Crystal & Space group & Theory & Calculated energy band gap [eV] \\
\hline
C14H14N12O6Zn & P-1 & HSE06 hybrid DFT & 4.14 \\
Cs2CoU3O12 & R-3m & HSE06 hybrid DFT & 2.28 \\
Cu2In2O5 & P2/c & HSE06 hybrid DFT & 2.46 \\
TlUBr6 & Cc & HSE06 hybrid DFT & 2.76 \\